Relaxed structures from a DFT study of interstitial H near the interface of HfO2 on GaAs(110)

They can include metastable forms and reference structures, such as a clean host or a free molecule. Learned potentials proposed many of the starting structures, and made any amorphous part.

A periodic cell (As48Ga48H5Hf39O78, charge +1), relaxed in r2SCAN:
218
Lattice="11.3358 0 0 0 12.0234 0 -0.0142 0.5917 27.5038" pbc="T T T"
Ga 8.204 2.268 0.084
As 1.256 0.105 0.287
As 6.899 4.371 0.274
Ga 2.836 2.044 0.417
As 1.335 4.036 0.423
Ga 8.694 10.37 0.465
Ga 8.505 6.159 0.614
As 7.34 8.315 0.639
Ga 2.657 10.148 0.557
As 1.296 8.075 0.709
Ga 2.631 6.026 0.785
Ga 5.849 0.186 2.175
As 9.823 2.18 2.172
Ga 0.018 0.232 2.374
As 4.304 2.115 2.397
Ga 11.316 4.086 2.436
Ga 5.662 4.169 2.391
As 4.316 10.238 2.353
As 9.958 6.138 2.547
As 4.327 6.205 2.488
Ga 5.703 8.236 2.485
As 9.968 10.25 2.539
Ga 11.259 8.2 2.677
As 7.108 0.177 4.316
Ga 8.536 2.164 4.276
As 1.442 0.225 4.398
Ga 2.936 2.167 4.423
As 7.079 4.137 4.399
As 1.474 4.152 4.39
Ga 2.86 10.254 4.365
Ga 8.462 6.14 4.469
Ga 2.865 6.181 4.465
As 1.481 8.208 4.538
As 7.113 8.195 4.478
Ga 8.507 10.22 4.481
Ga 5.749 0.214 6.337
As 9.936 2.175 6.324
Ga 0.033 0.188 6.405
Ga 0.04 4.161 6.369
Ga 5.704 4.169 6.429
As 9.912 6.143 6.437
Ga 11.286 8.166 6.436
As 4.324 10.228 6.354
As 4.288 2.174 6.458
As 4.295 6.185 6.463
Ga 5.71 8.19 6.472
As 9.95 10.206 6.476
Ga 8.536 2.184 8.346
As 1.451 4.169 8.374
As 7.098 4.171 8.442
Ga 3.159 10.64 8.421
As 7.135 12.19 8.36
As 1.39 0.237 8.479
Ga 2.874 2.193 8.464
Ga 2.936 6.097 8.492
Ga 8.515 6.172 8.454
As 1.232 7.866 8.517
As 7.122 8.202 8.463
H 2.066 9.157 8.521
Ga 8.559 10.192 8.494
As 9.988 2.191 10.328
Ga 0.075 4.182 10.378
Ga 5.65 4.178 10.443
Ga 5.681 8.226 10.438
Ga 5.732 12.23 10.364
As 4.252 2.162 10.485
As 9.9 6.127 10.471
As 4.279 6.212 10.53
As 4.256 10.239 10.514
As 10.003 10.16 10.505
Ga 11.314 8.103 10.625
Ga 0.035 12.202 10.573
As 7.304 12.198 12.231
Ga 8.521 2.288 12.258
As 1.532 4.172 12.333
As 7.027 4.179 12.446
Ga 8.366 6.2 12.382
As 7.032 8.233 12.451
Ga 8.578 10.125 12.503
Ga 2.72 10.222 12.517
Ga 2.92 2.139 12.59
As 1.464 8.113 12.583
Ga 2.981 6.139 12.663
As 1.368 12.245 12.656
Ga 5.674 12.113 13.938
As 10.029 2.35 14.207
Ga -0.004 4.508 14.152
As 9.673 6.243 14.411
Ga 11.175 8.199 14.43
As 4.169 10.228 14.401
Ga 5.693 4.16 14.535
Ga 5.656 8.246 14.507
As 4.34 2.068 14.571
Ga 11.11 12.231 14.645
As 4.31 6.187 14.748
As 9.787 10.194 14.676
H 8.964 2.421 15.28
O 1.185 5.09 15.4
O 6.486 11.685 15.591
H 6.618 8.48 15.711
O 7.023 4.131 15.948
O 0.402 8.03 16.312
O 0.077 0.722 16.512
Hf 4.368 11.934 16.625
Hf 8.326 5.628 16.74
Hf 1.559 6.264 16.833
O 8.659 7.899 17.209
O 9.058 3.83 17.309
Hf 10.239 9.071 17.339
O 6.524 6.309 17.424
Hf 7.237 11.626 17.38
O 3.079 1.197 17.467
O 5.85 1.204 17.463
O 2.732 10.757 17.473
Hf 6.922 2.876 17.616
O 3.231 7.497 17.623
O 8.526 1.323 17.676
Hf 10.386 2.346 17.653
O 2.881 4.927 17.708
O 5.088 3.793 17.841
O 5.374 10.518 17.772
O 8.982 10.668 17.806
O 0.208 5.529 18.022
Hf 4.634 5.949 18.012
Hf 1.293 12.196 18.059
O 1.079 2.472 18.198
Hf 3.207 3.028 18.38
Hf 3.703 9.301 18.475
O 8.709 5.962 18.746
O 0.067 10.426 18.675
Hf 7.415 7.584 18.929
O 10.634 7.941 19.048
O 10.806 0.942 19.131
O 5.274 7.771 19.228
O 7.249 11.803 19.484
Hf 10.544 5.932 19.636
Hf 9.324 11.699 19.605
O 7.155 3.228 19.652
O 10.417 3.469 19.67
O 2.153 9.072 19.858
O 7.7 9.29 19.878
O 1.928 0.678 19.983
O 4.341 2.146 20.033
O 2.25 3.753 20.048
O 4.915 5.236 19.975
O 4.2 10.377 20.214
Hf 0.719 2.413 20.438
Hf 0.165 9.157 20.372
Hf 6.276 10.488 20.642
O 7.247 6.831 20.824
Hf 8.775 3.398 20.927
O 8.929 1.256 20.971
Hf 5.527 3.455 20.962
O 0.67 6.39 21.03
O 10.134 10.606 21.086
Hf 3.491 0.59 21.237
O 9.408 5.288 21.224
Hf 5.256 6.798 21.262
O 3.285 7.07 21.444
Hf 2.264 5.168 21.551
O 5.426 12.111 21.609
O 10.044 8.04 21.678
Hf 3.125 9.167 21.737
O 5.292 8.83 21.872
O 0.161 1.282 22.086
O 0.887 3.7 22.111
O 7.216 4.341 22.112
O 4.107 4.284 22.237
O 1.14 8.921 22.232
O 7.533 10.855 22.336
O 2.891 1.87 22.579
Hf 8.179 6.264 22.574
O 3.057 11.061 22.57
O 5.931 2.318 22.705
Hf 9.194 9.577 22.735
Hf 9.663 0.896 22.864
O 9.32 2.994 22.852
Hf 0.2 7.248 23.057
O 5.869 6.505 23.18
O 7.743 8.266 23.335
O 1.776 5.891 23.374
Hf 6.258 12.272 23.403
O 9.993 6.052 23.611
Hf 0.94 2.42 23.745
O 10.03 11.141 23.797
Hf 5.805 8.653 23.909
O 3.536 8.809 23.929
O 7.909 1.139 24.048
Hf 4.221 3.044 23.956
Hf 7.59 3.185 23.999
O 10.254 8.598 24.178
O 5.535 10.604 24.301
O 4.59 0.961 24.489
O 7.81 5.325 24.477
O 10.708 1.45 24.614
Hf 3.412 11.393 24.555
O 1.716 12.447 24.665
O 2.424 3.215 24.836
O 4.003 5.046 24.777
O 0.181 4.222 24.892
O 5.916 3.534 25.014
Hf 5.815 5.687 25.188
O 0.884 7.275 25.164
Hf 2.031 5.254 25.279
O 0.963 9.874 25.325
Hf 9.813 5.087 25.369
Hf 11.301 11.671 25.389
O 5.686 7.626 25.562
Hf 2.558 8.537 25.65
O 8.813 3.37 25.779
Hf 10.735 8.573 26.078
O 3.42 10.311 26.306
O 3.116 6.771 26.417
O 9.741 6.781 26.563
O 10.011 10.429 26.598
H 3.891 2.615 26.782
H 6.418 8.869 26.953
As 7.036 0.7 27.483

A periodic cell (As48Ga48H5Hf39O78, charge +1), relaxed in r2SCAN:
218
Lattice="11.3358 0 0 0 12.0234 0 -0.0142 0.5917 27.5038" pbc="T T T"
Ga 8.195 2.266 0.086
As 1.246 0.104 0.289
As 6.888 4.369 0.277
Ga 2.819 2.048 0.417
As 1.313 4.038 0.421
Ga 8.685 10.37 0.465
Ga 8.491 6.16 0.614
As 7.327 8.316 0.641
Ga 2.648 10.148 0.559
As 1.283 8.078 0.71
Ga 2.614 6.026 0.787
Ga 5.831 0.192 2.171
As 9.813 2.169 2.175
Ga 0.014 0.227 2.381
As 4.288 2.122 2.396
Ga 11.296 4.083 2.435
Ga 5.649 4.173 2.393
As 4.304 10.242 2.355
As 9.945 6.139 2.548
As 4.31 6.207 2.493
Ga 5.689 8.239 2.486
As 9.956 10.249 2.539
Ga 11.248 8.198 2.679
As 7.062 0.184 4.323
Ga 8.523 2.151 4.277
As 1.431 0.213 4.409
Ga 2.924 2.152 4.425
As 1.463 4.141 4.384
As 7.093 4.14 4.387
Ga 2.867 10.245 4.379
Ga 2.836 6.173 4.462
Ga 8.468 6.156 4.483
As 1.468 8.211 4.542
As 7.097 8.197 4.48
Ga 8.467 10.239 4.461
As 9.923 2.194 6.325
Ga 0.021 0.209 6.424
Ga 5.701 0.172 6.357
Ga 5.731 4.127 6.411
Ga 0.026 4.184 6.352
As 4.335 6.158 6.423
Ga 11.261 8.243 6.431
As 4.259 10.207 6.407
As 9.898 10.251 6.45
As 4.277 2.16 6.46
As 9.929 6.184 6.453
Ga 5.695 8.218 6.475
Ga 8.525 2.181 8.348
H 2.156 7.287 8.264
As 1.426 4.136 8.377
As 7.1 4.174 8.444
Ga 2.883 10.319 8.432
As 7.114 12.191 8.36
As 1.39 0.211 8.481
Ga 2.864 2.143 8.465
Ga 3.176 5.772 8.505
Ga 8.512 6.184 8.453
As 7.11 8.206 8.464
As 1.229 8.488 8.503
Ga 8.542 10.202 8.493
As 9.977 2.203 10.33
Ga 5.687 12.194 10.345
Ga 0.067 4.196 10.397
Ga 5.671 8.255 10.44
As 4.242 2.151 10.485
Ga 5.671 4.145 10.46
As 9.924 6.159 10.451
As 4.204 10.221 10.469
As 9.979 10.179 10.514
As 4.311 6.2 10.577
Ga -0.003 8.141 10.619
Ga 0.027 12.216 10.557
As 7.273 12.192 12.214
Ga 8.511 2.272 12.259
As 1.521 4.157 12.345
Ga 8.382 6.213 12.367
As 7.047 4.183 12.453
As 7.025 8.232 12.45
Ga 8.558 10.133 12.511
Ga 2.74 10.216 12.502
Ga 2.914 2.122 12.592
As 1.464 8.116 12.587
As 1.364 12.231 12.646
Ga 2.95 6.125 12.688
Ga 5.668 12.11 13.941
As 10.019 2.337 14.208
Ga 11.315 4.5 14.161
As 9.665 6.243 14.41
Ga 11.168 8.196 14.429
As 4.16 10.228 14.408
Ga 5.691 4.159 14.533
Ga 5.649 8.249 14.507
As 4.336 2.069 14.572
Ga 11.115 12.225 14.642
As 4.307 6.186 14.75
As 9.784 10.193 14.676
H 8.959 2.403 15.285
O 1.173 5.082 15.405
O 6.486 11.685 15.591
H 6.614 8.471 15.711
O 7.018 4.13 15.949
O 0.396 8.027 16.313
O 0.074 0.72 16.512
Hf 4.363 11.933 16.626
Hf 8.321 5.627 16.741
Hf 1.554 6.261 16.834
O 8.654 7.897 17.21
O 9.056 3.829 17.306
Hf 10.234 9.07 17.339
O 6.519 6.307 17.425
Hf 7.233 11.623 17.381
O 3.075 1.196 17.468
O 5.845 1.203 17.464
O 2.728 10.756 17.476
Hf 6.917 2.874 17.618
O 3.226 7.494 17.625
O 8.521 1.321 17.68
Hf 10.382 2.343 17.653
O 2.878 4.925 17.707
O 5.083 3.791 17.843
O 5.37 10.516 17.772
O 8.977 10.666 17.808
O 0.207 5.529 18.028
Hf 4.629 5.947 18.015
Hf 1.289 12.194 18.061
O 1.074 2.471 18.199
Hf 3.202 3.026 18.381
Hf 3.699 9.299 18.477
O 8.704 5.96 18.746
O 0.063 10.424 18.675
Hf 7.41 7.582 18.931
O 10.628 7.941 19.049
O 10.802 0.94 19.132
O 5.27 7.769 19.229
O 7.244 11.802 19.485
Hf 10.539 5.933 19.639
Hf 9.318 11.699 19.605
O 7.15 3.228 19.653
O 10.412 3.468 19.671
O 2.148 9.071 19.859
O 7.695 9.288 19.88
O 1.924 0.677 19.985
O 4.336 2.145 20.035
O 2.246 3.752 20.049
O 4.909 5.235 19.977
O 4.196 10.375 20.215
Hf 0.714 2.412 20.438
Hf 0.16 9.156 20.372
Hf 6.271 10.487 20.644
O 7.242 6.829 20.825
Hf 8.77 3.397 20.929
O 8.924 1.255 20.972
Hf 5.522 3.454 20.964
O 0.665 6.389 21.032
O 10.128 10.605 21.086
Hf 3.485 0.589 21.239
O 9.403 5.287 21.226
Hf 5.252 6.797 21.265
O 3.28 7.068 21.445
Hf 2.259 5.166 21.553
O 5.42 12.11 21.612
O 10.038 8.038 21.678
Hf 3.119 9.165 21.738
O 5.287 8.829 21.874
O 0.155 1.282 22.086
O 0.882 3.699 22.111
O 7.21 4.34 22.114
O 4.102 4.282 22.239
O 1.134 8.921 22.233
O 7.528 10.855 22.337
O 2.886 1.869 22.581
Hf 8.174 6.263 22.577
O 3.051 11.06 22.571
O 5.926 2.317 22.707
Hf 9.188 9.575 22.735
Hf 9.657 0.895 22.865
O 9.315 2.992 22.854
Hf 0.194 7.247 23.058
O 5.864 6.504 23.182
O 7.737 8.265 23.336
O 1.772 5.891 23.375
Hf 6.253 12.271 23.405
O 9.987 6.051 23.614
Hf 0.934 2.419 23.745
O 10.024 11.14 23.797
Hf 5.799 8.651 23.911
O 3.53 8.808 23.931
Hf 4.215 3.043 23.957
Hf 7.585 3.184 24
O 7.903 1.138 24.05
O 10.248 8.598 24.178
O 5.529 10.603 24.303
O 4.584 0.96 24.491
O 7.805 5.324 24.479
O 10.702 1.448 24.615
Hf 3.406 11.391 24.557
O 1.71 12.445 24.667
O 2.417 3.214 24.836
O 3.997 5.046 24.78
O 0.175 4.22 24.89
O 5.911 3.532 25.016
Hf 5.809 5.685 25.19
O 0.877 7.273 25.165
Hf 2.025 5.253 25.28
O 0.955 9.873 25.327
Hf 9.808 5.086 25.373
Hf 11.294 11.669 25.39
O 5.678 7.624 25.564
Hf 2.55 8.535 25.652
O 8.807 3.37 25.783
Hf 10.726 8.573 26.078
O 3.413 10.309 26.307
O 3.107 6.77 26.421
O 9.73 6.782 26.565
O 10 10.428 26.597
H 3.878 2.622 26.785
H 6.405 8.872 26.955
As 7.025 0.7 27.482

A periodic cell (As48Ga48H5Hf39O78, net moment 1 μB), relaxed in r2SCAN:
218
Lattice="11.3358 0 0 0 12.0234 0 -0.0142 0.5917 27.5038" pbc="T T T"
Ga 8.192 2.257 0.086
As 1.253 0.117 0.296
As 6.911 4.369 0.279
Ga 2.824 2.06 0.419
As 1.299 4.026 0.419
Ga 8.67 10.396 0.447
Ga 8.515 6.159 0.634
As 7.359 8.321 0.638
Ga 2.652 10.162 0.563
As 1.271 8.116 0.702
Ga 2.573 6.036 0.839
Ga 5.844 0.187 2.186
As 9.775 2.143 2.175
Ga 0.018 0.233 2.391
As 4.302 2.122 2.401
Ga 11.274 4.029 2.441
Ga 5.682 4.16 2.408
As 4.401 6.218 2.423
As 4.317 10.24 2.356
Ga 5.737 8.261 2.498
As 9.923 10.287 2.528
As 9.976 6.135 2.559
Ga 11.216 8.25 2.677
Ga 2.321 6.175 3.685
Ga 8.519 2.147 4.307
As 1.44 0.201 4.419
As 7.073 0.17 4.35
Ga 2.943 2.133 4.434
As 1.413 4.061 4.406
As 7.096 4.147 4.422
Ga 2.888 10.238 4.385
Ga 8.49 6.156 4.493
As 1.432 8.25 4.542
As 7.129 8.205 4.501
Ga 8.508 10.238 4.509
H 3.517 6.204 5.52
As 9.933 2.173 6.349
Ga 5.698 0.174 6.378
Ga 0.023 4.173 6.417
As 4.258 10.212 6.43
Ga 0.041 0.19 6.455
As 4.281 2.167 6.48
Ga 5.748 4.117 6.467
As 9.938 6.176 6.469
Ga 0.016 8.182 6.541
Ga 5.744 8.269 6.503
As 9.963 10.205 6.493
As 4.454 6.191 6.72
Ga 8.539 2.166 8.375
As 1.473 4.191 8.393
As 7.125 12.182 8.376
As 1.426 0.184 8.495
Ga 2.86 2.168 8.484
As 7.125 4.166 8.481
Ga 8.529 6.187 8.475
As 1.457 8.188 8.52
As 7.135 8.219 8.507
Ga 2.851 10.215 8.456
Ga 8.577 10.204 8.518
Ga 2.865 6.195 8.596
As 9.998 2.2 10.351
Ga 0.079 4.201 10.381
Ga 5.688 12.193 10.353
As 4.252 2.157 10.495
Ga 5.646 4.175 10.462
As 9.949 6.176 10.467
Ga 0.068 8.147 10.546
Ga 5.666 8.245 10.479
As 4.212 10.221 10.479
As 10.02 10.17 10.527
As 4.285 6.212 10.584
Ga 0.048 12.212 10.558
As 7.288 12.191 12.219
Ga 8.513 2.28 12.265
As 1.536 4.176 12.347
Ga 8.399 6.218 12.372
As 7.048 4.195 12.45
As 7.044 8.238 12.475
Ga 8.584 10.133 12.509
Ga 2.752 10.211 12.508
Ga 2.921 2.137 12.596
As 1.468 8.118 12.587
Ga 2.982 6.148 12.702
As 1.383 12.235 12.654
Ga 5.68 12.111 13.942
As 10.03 2.342 14.217
Ga -0.002 4.504 14.162
As 9.679 6.246 14.422
Ga 11.182 8.204 14.427
As 4.169 10.233 14.421
Ga 5.707 4.166 14.534
Ga 5.668 8.257 14.53
As 4.352 2.073 14.575
Ga 11.133 12.231 14.637
As 9.799 10.2 14.688
As 4.327 6.19 14.785
H 8.976 2.395 15.304
O 1.184 5.08 15.42
O 6.5 11.696 15.597
H 6.616 8.495 15.745
O 7.032 4.134 15.958
O 0.405 8.032 16.322
O 0.082 0.729 16.519
Hf 4.37 11.946 16.625
Hf 8.332 5.631 16.745
Hf 1.557 6.269 16.84
O 8.663 7.905 17.218
O 9.065 3.834 17.318
Hf 10.241 9.079 17.337
O 6.531 6.312 17.431
Hf 7.235 11.627 17.388
O 3.08 1.207 17.473
O 5.853 1.209 17.472
O 2.734 10.767 17.481
Hf 10.39 2.347 17.65
Hf 6.923 2.882 17.622
O 3.228 7.507 17.631
O 8.53 1.326 17.692
O 2.88 4.937 17.725
O 5.088 3.797 17.842
O 5.375 10.527 17.777
O 8.98 10.672 17.818
O 0.209 5.538 18.035
Hf 4.634 5.96 18.005
Hf 1.296 12.203 18.064
O 1.08 2.483 18.205
Hf 3.208 3.037 18.387
Hf 3.704 9.31 18.48
O 0.071 10.434 18.676
O 8.71 5.967 18.754
Hf 7.416 7.587 18.934
O 10.81 0.951 19.137
O 10.634 7.95 19.055
O 5.274 7.776 19.229
O 7.247 11.81 19.494
Hf 10.543 5.943 19.646
Hf 9.321 11.713 19.607
O 7.154 3.238 19.657
O 10.418 3.48 19.68
O 2.152 9.082 19.863
O 7.694 9.294 19.886
O 1.929 0.686 19.989
O 4.343 2.154 20.039
O 4.92 5.242 19.976
O 2.253 3.76 20.058
O 4.201 10.381 20.22
Hf 0.719 2.424 20.442
Hf 0.162 9.167 20.375
Hf 6.275 10.494 20.65
O 7.245 6.838 20.831
Hf 8.775 3.409 20.932
O 8.926 1.268 20.974
Hf 5.526 3.465 20.968
O 0.668 6.399 21.038
O 10.129 10.615 21.086
Hf 3.488 0.601 21.245
O 9.405 5.3 21.234
Hf 5.254 6.801 21.267
O 3.283 7.077 21.446
Hf 2.259 5.178 21.562
O 5.42 12.116 21.618
O 10.039 8.049 21.683
Hf 3.122 9.173 21.744
O 5.288 8.834 21.878
O 0.158 1.292 22.088
O 0.881 3.711 22.115
O 7.213 4.349 22.118
O 4.106 4.297 22.243
O 1.136 8.929 22.234
O 7.53 10.866 22.341
O 2.887 1.885 22.579
Hf 8.173 6.274 22.585
O 3.049 11.07 22.57
O 5.926 2.326 22.709
Hf 9.188 9.585 22.739
Hf 9.66 0.905 22.866
O 9.317 3.002 22.855
Hf 0.194 7.26 23.068
O 5.866 6.511 23.187
O 7.734 8.277 23.342
O 1.774 5.904 23.383
Hf 6.252 12.28 23.412
O 9.985 6.063 23.622
Hf 0.933 2.433 23.751
O 10.027 11.152 23.795
Hf 5.792 8.655 23.918
O 3.528 8.821 23.937
Hf 4.217 3.052 23.962
Hf 7.59 3.193 24.006
O 7.905 1.146 24.05
O 10.245 8.613 24.181
O 5.531 10.609 24.304
O 4.58 0.965 24.489
O 7.806 5.333 24.486
O 10.703 1.458 24.615
Hf 3.401 11.393 24.561
O 1.716 12.463 24.666
O 2.419 3.225 24.838
O 4.002 5.051 24.788
O 0.173 4.228 24.884
O 5.914 3.537 25.019
Hf 5.812 5.689 25.206
O 0.866 7.289 25.165
Hf 2.026 5.265 25.292
O 0.958 9.889 25.309
Hf 9.811 5.092 25.382
Hf 11.3 11.679 25.392
O 5.669 7.628 25.571
Hf 2.545 8.54 25.667
O 8.812 3.371 25.776
Hf 10.723 8.589 26.086
O 3.417 10.319 26.31
O 3.074 6.769 26.418
O 9.739 6.793 26.568
O 10.005 10.453 26.591
H 3.884 2.63 26.787
H 6.413 8.858 26.971
As 6.996 0.705 27.467

A periodic cell (As48Ga48H5Hf39O78, net moment 1 μB), relaxed in r2SCAN:
218
Lattice="11.3358 0 0 0 12.0234 0 -0.0142 0.5917 27.5038" pbc="T T T"
Ga 8.193 2.283 0.098
As 1.251 0.11 0.293
As 6.884 4.383 0.278
Ga 2.849 2.041 0.428
As 1.347 4.032 0.426
Ga 8.688 10.377 0.48
Ga 8.498 6.166 0.624
Ga 2.661 10.155 0.571
As 1.296 8.081 0.714
As 7.332 8.323 0.653
Ga 2.632 6.03 0.796
Ga 5.848 0.19 2.198
As 9.789 2.204 2.171
Ga 11.312 0.267 2.365
As 4.303 2.119 2.418
Ga 11.325 4.081 2.442
Ga 5.665 4.174 2.415
As 4.314 10.243 2.372
As 9.98 6.13 2.532
As 4.325 6.207 2.501
Ga 5.704 8.234 2.517
As 9.961 10.258 2.547
Ga 11.257 8.204 2.692
As 7.086 0.158 4.349
Ga 8.515 2.155 4.3
Ga 2.772 10.3 4.322
As 1.367 0.271 4.381
Ga 2.917 2.173 4.443
As 7.086 4.147 4.421
As 1.468 4.167 4.406
Ga 8.525 6.12 4.478
Ga 2.871 6.197 4.484
As 7.176 8.153 4.463
Ga 8.514 10.214 4.509
As 1.47 8.216 4.552
As 9.922 2.19 6.342
Ga 5.705 0.272 6.369
Ga 0.041 4.175 6.401
Ga 5.692 4.179 6.45
As 3.894 10.695 6.421
Ga 0.018 0.205 6.455
As 4.271 2.221 6.477
As 4.283 6.153 6.491
As 9.954 6.174 6.468
Ga 5.89 7.966 6.503
Ga 0.023 8.194 6.53
H 4.922 9.3 6.471
As 9.959 10.203 6.491
Ga 8.513 2.174 8.364
As 1.462 4.199 8.394
As 7.117 12.166 8.366
As 1.352 0.233 8.535
Ga 2.847 2.177 8.482
As 7.1 4.175 8.457
Ga 8.573 6.141 8.5
Ga 2.881 6.198 8.509
As 7.183 8.146 8.536
As 1.449 8.187 8.517
Ga 8.564 10.176 8.506
Ga 2.746 10.268 8.521
Ga 5.679 12.193 10.345
As 9.952 2.224 10.361
Ga 0.084 4.188 10.392
Ga 5.638 4.176 10.447
As 4.245 2.155 10.491
As 4.267 6.204 10.535
As 9.967 6.157 10.493
Ga 0.061 8.146 10.543
Ga 5.657 8.223 10.461
As 4.211 10.216 10.468
As 10 10.166 10.525
Ga 11.323 12.239 10.584
As 7.277 12.19 12.214
Ga 8.479 2.292 12.276
As 1.538 4.163 12.353
Ga 8.388 6.218 12.375
As 7.02 4.206 12.454
As 7.024 8.234 12.471
Ga 8.568 10.126 12.507
Ga 2.748 10.212 12.501
Ga 2.92 2.128 12.597
As 1.464 8.119 12.579
Ga 2.974 6.146 12.666
As 1.37 12.234 12.652
Ga 5.675 12.106 13.941
As 10.017 2.334 14.214
Ga 11.326 4.492 14.16
As 9.677 6.241 14.42
Ga 11.181 8.199 14.422
As 4.157 10.234 14.422
Ga 5.688 4.171 14.538
Ga 5.651 8.253 14.526
As 4.347 2.068 14.58
Ga 11.131 12.226 14.635
As 9.794 10.194 14.685
As 4.297 6.193 14.77
H 8.976 2.386 15.313
O 1.166 5.056 15.433
O 6.5 11.689 15.595
H 6.599 8.485 15.744
O 7.026 4.137 15.957
O 0.407 8.026 16.319
O 0.082 0.728 16.519
Hf 4.371 11.944 16.622
Hf 8.33 5.628 16.739
Hf 1.564 6.263 16.829
O 8.663 7.907 17.215
O 9.066 3.833 17.313
Hf 10.243 9.078 17.331
O 6.53 6.314 17.432
Hf 7.237 11.625 17.384
O 3.084 1.203 17.476
O 5.858 1.208 17.468
O 2.735 10.765 17.481
Hf 10.392 2.345 17.646
Hf 6.927 2.881 17.62
O 3.235 7.504 17.633
O 8.533 1.325 17.692
O 2.887 4.932 17.718
O 5.378 10.525 17.778
O 8.983 10.671 17.817
O 5.093 3.796 17.85
O 0.228 5.542 18.045
Hf 4.637 5.958 18.01
Hf 1.297 12.202 18.063
O 1.083 2.48 18.205
Hf 3.211 3.035 18.385
Hf 3.707 9.31 18.477
O 8.715 5.967 18.748
O 0.073 10.433 18.676
Hf 7.422 7.588 18.929
O 10.812 0.95 19.137
O 10.633 7.952 19.054
O 5.279 7.777 19.232
O 7.251 11.811 19.493
Hf 10.547 5.945 19.643
Hf 9.325 11.71 19.605
O 7.159 3.236 19.658
O 10.421 3.477 19.678
O 2.155 9.08 19.863
O 7.698 9.293 19.885
O 1.931 0.684 19.99
O 4.346 2.152 20.041
O 4.918 5.242 19.98
O 2.256 3.758 20.056
O 4.202 10.383 20.219
Hf 0.721 2.421 20.44
Hf 0.166 9.167 20.373
Hf 6.279 10.494 20.646
O 7.251 6.836 20.827
Hf 8.779 3.406 20.931
O 8.931 1.265 20.977
Hf 5.531 3.464 20.966
O 0.672 6.398 21.041
O 10.133 10.615 21.088
Hf 3.492 0.598 21.242
O 9.41 5.297 21.231
Hf 5.26 6.807 21.262
O 3.288 7.076 21.449
Hf 2.266 5.175 21.558
O 5.426 12.116 21.616
O 10.045 8.048 21.684
Hf 3.125 9.173 21.741
O 5.292 8.838 21.876
O 0.162 1.29 22.09
O 0.888 3.707 22.116
O 7.218 4.347 22.118
O 4.108 4.289 22.244
O 1.14 8.929 22.235
O 7.535 10.862 22.341
O 2.892 1.877 22.584
Hf 8.18 6.272 22.579
O 3.057 11.068 22.572
O 5.932 2.324 22.709
Hf 9.197 9.584 22.741
Hf 9.665 0.902 22.868
O 9.323 3.001 22.857
Hf 0.202 7.256 23.064
O 5.87 6.513 23.181
O 7.744 8.275 23.34
O 1.778 5.898 23.381
Hf 6.26 12.279 23.409
O 9.993 6.06 23.618
Hf 0.941 2.428 23.75
O 10.03 11.149 23.802
Hf 5.804 8.658 23.913
O 3.535 8.82 23.936
Hf 4.222 3.05 23.961
Hf 7.594 3.192 24.006
O 7.911 1.146 24.052
O 10.256 8.607 24.184
O 5.537 10.61 24.305
O 4.59 0.965 24.491
O 7.809 5.335 24.481
O 10.71 1.457 24.619
Hf 3.411 11.396 24.56
O 1.717 12.453 24.664
O 2.424 3.222 24.839
O 4.005 5.051 24.784
O 0.18 4.23 24.897
O 5.918 3.54 25.017
Hf 5.816 5.692 25.197
O 0.885 7.282 25.168
Hf 2.033 5.26 25.289
O 0.963 9.883 25.328
Hf 9.812 5.095 25.377
Hf 11.304 11.679 25.401
O 5.685 7.631 25.565
Hf 2.556 8.545 25.663
O 8.81 3.379 25.782
Hf 10.734 8.582 26.087
O 3.421 10.32 26.309
O 3.117 6.777 26.421
O 9.737 6.791 26.564
O 10.01 10.435 26.602
H 3.897 2.6 26.785
H 6.409 8.878 26.967
As 7.03 0.709 27.497
